Calculated properties

Within DFT (r2SCAN), ScPt2 (Pnma) is found to have a states at the Fermi level per eV per atom of its element (Sc 3d) of 0.31 and a states at the Fermi level per eV per atom of its element (Pt 5d) of 0.19.
Within r2SCAN+rVV10, K4Sb3 (Cmcm) is found to have a states at the Fermi level per eV per atom of its element (Sb 5s) of 0.003 and a states at the Fermi level per eV per atom of its element (Sb 5p) of 0.51.
Within DFT (r2SCAN), L12 TiZn3 is found to have a states at the Fermi level per eV per atom of its element (Ti 3d) of 1.72 and a states at the Fermi level per eV per atom of its element (Zn 3d) of 0.015.
Within DFT (r2SCAN), La2Ag3Al (Fmmm) is found to have a states at the Fermi level per eV per atom of its element (La 5d) of 1.18, a states at the Fermi level per eV per atom of its element (La 4f) of 0.14, a states at the Fermi level per eV per atom of its element (Ag 4d) of 0.063 and a states at the Fermi level per eV per atom of its element (Al 3p) of 1.05.
Pd3Pt3Ge2 (Pmmm) was studied in DFT (r2SCAN), where its states at the Fermi level per eV per atom of its element (Pd 4d) equals 0.34, its states at the Fermi level per eV per atom of its element (Pt 5d) equals 0.36, its states at the Fermi level per eV per atom of its element (Ge 4s) equals 0.011 and its states at the Fermi level per eV per atom of its element (Ge 4p) equals 0.087.
Within r2SCAN+rVV10, Sr6IrAu (C2/m) is found to have a states at the Fermi level per eV per atom of its element (Sr 4d) of 0.57, a states at the Fermi level per eV per atom of its element (Ir 5d) of 0.15 and a states at the Fermi level per eV per atom of its element (Au 5d) of 0.022.
CaRhZn2Ga (Imm2) was studied in DFT (r2SCAN), where its states at the Fermi level per eV per atom of its element (Ca 3d) equals 0.48, its states at the Fermi level per eV per atom of its element (Rh 4d) equals 0.64, its states at the Fermi level per eV per atom of its element (Zn 3d) equals 0.016, its states at the Fermi level per eV per atom of its element (Ga 4s) equals 0.044 and its states at the Fermi level per eV per atom of its element (Ga 4p) equals 0.60.
Within DFT (r2SCAN), TiTa4Nb3 (Pmmm) is found to have a states at the Fermi level per eV per atom of its element (Ti 3d) of 1.38, a states at the Fermi level per eV per atom of its element (Ta 5d) of 1.05 and a states at the Fermi level per eV per atom of its element (Nb 4d) of 1.10.
Within DFT (r2SCAN), V12P7 (P-6) is found to have a states at the Fermi level per eV per atom of its element (V 3d) of 0.69 and a states at the Fermi level per eV per atom of its element (P 3p) of 0.074.
Mg4IrBi (C2/c) was studied in DFT (r2SCAN), where its states at the Fermi level per eV per atom of its element (Ir 5d) equals 0.50, its states at the Fermi level per eV per atom of its element (Bi 6s) equals 0.021 and its states at the Fermi level per eV per atom of its element (Bi 6p) equals 0.31.
CaPdGa2Ge (Imm2) was studied in DFT (r2SCAN), where its states at the Fermi level per eV per atom of its element (Ca 3d) equals 0.25, its states at the Fermi level per eV per atom of its element (Pd 4d) equals 0.25, its states at the Fermi level per eV per atom of its element (Ga 4s) equals 0.031, its states at the Fermi level per eV per atom of its element (Ga 4p) equals 0.24, its states at the Fermi level per eV per atom of its element (Ge 4s) equals 0.029 and its states at the Fermi level per eV per atom of its element (Ge 4p) equals 0.32.
Within DFT (r2SCAN), YScPd2Ga2 (P-3m1) is found to have a states at the Fermi level per eV per atom of its element (Y 4d) of 0.57, a states at the Fermi level per eV per atom of its element (Sc 3d) of 0.68, a states at the Fermi level per eV per atom of its element (Pd 4d) of 0.21, a states at the Fermi level per eV per atom of its element (Ga 4s) of 0.023 and a states at the Fermi level per eV per atom of its element (Ga 4p) of 0.60.
Y3RuAl3Ge2 (P-62m) was studied in DFT (r2SCAN), where its states at the Fermi level per eV per atom of its element (Y 4d) equals 0.39, its states at the Fermi level per eV per atom of its element (Ru 4d) equals 0.29, its states at the Fermi level per eV per atom of its element (Al 3p) equals 0.16, its states at the Fermi level per eV per atom of its element (Ge 4s) equals 0.003 and its states at the Fermi level per eV per atom of its element (Ge 4p) equals 0.094.
Within DFT (r2SCAN), TbAuSn (P63mc) is found to have a states at the Fermi level per eV per atom of its element (Tb 5d) of 0.22, a states at the Fermi level per eV per atom of its element (Au 5d) of 0.034, a states at the Fermi level per eV per atom of its element (Sn 5s) of 0.003 and a states at the Fermi level per eV per atom of its element (Sn 5p) of 0.069.
Within DFT (r2SCAN), SrPdPt2Ga2 (P-3m1) is found to have a states at the Fermi level per eV per atom of its element (Sr 4d) of 0.36, a states at the Fermi level per eV per atom of its element (Pd 4d) of 0.26, a states at the Fermi level per eV per atom of its element (Pt 5d) of 0.18, a states at the Fermi level per eV per atom of its element (Ga 4s) of 0.076 and a states at the Fermi level per eV per atom of its element (Ga 4p) of 0.41.
VB3 (C2/m) was studied in DFT (r2SCAN), where its states at the Fermi level per eV per atom of its element (V 3d) equals 0.57 and its states at the Fermi level per eV per atom of its element (B 2p) equals 0.046.
Within DFT (r2SCAN), Y12Co6Sn (Im-3) is found to have a states at the Fermi level per eV per atom of its element (Y 4d) of 0.50, a states at the Fermi level per eV per atom of its element (Co 3d) of 0.45, a states at the Fermi level per eV per atom of its element (Sn 5s) of 0.004 and a states at the Fermi level per eV per atom of its element (Sn 5p) of 0.094.
Mg3RhIn4 (I4/mmm) was studied in DFT (r2SCAN), where its states at the Fermi level per eV per atom of its element (Rh 4d) equals 0.58, its states at the Fermi level per eV per atom of its element (In 5s) equals 0.099 and its states at the Fermi level per eV per atom of its element (In 5p) equals 0.36.
Within DFT (r2SCAN), LaSc4Se6 (Cmcm) is found to have a states at the Fermi level per eV per atom of its element (La 5d) of 0.18, a states at the Fermi level per eV per atom of its element (La 4f) of 0.099, a states at the Fermi level per eV per atom of its element (Sc 3d) of 0.91 and a states at the Fermi level per eV per atom of its element (Se 4p) of 0.050.
Mg3AgZn2 (Cmmm) was studied in DFT (r2SCAN), where its states at the Fermi level per eV per atom of its element (Ag 4d) equals 0.024 and its states at the Fermi level per eV per atom of its element (Zn 3d) equals 0.004.
Nb2WPd (Cmmm) was studied in DFT (r2SCAN), where its states at the Fermi level per eV per atom of its element (Nb 4d) equals 0.59, its states at the Fermi level per eV per atom of its element (W 5d) equals 0.30 and its states at the Fermi level per eV per atom of its element (Pd 4d) equals 0.27.
Within DFT (r2SCAN), VFeRuGa (F-43m) is found to have a states at the Fermi level per eV per atom of its element (V 3d) of 0.19, a states at the Fermi level per eV per atom of its element (Fe 3d) of 0.084, a states at the Fermi level per eV per atom of its element (Ru 4d) of 0.044, a states at the Fermi level per eV per atom of its element (Ga 4s) of 0.00 and a states at the Fermi level per eV per atom of its element (Ga 4p) of 0.007.
Zr2Pd3Cu2 (C2/m) was studied in DFT (r2SCAN), where its states at the Fermi level per eV per atom of its element (Zr 4d) equals 0.71, its states at the Fermi level per eV per atom of its element (Pd 4d) equals 0.12 and its states at the Fermi level per eV per atom of its element (Cu 3d) equals 0.12.
Within DFT (r2SCAN), Sc6Pd5Zn (Cmmm) is found to have a states at the Fermi level per eV per atom of its element (Sc 3d) of 0.68, a states at the Fermi level per eV per atom of its element (Pd 4d) of 0.20 and a states at the Fermi level per eV per atom of its element (Zn 3d) of 0.012.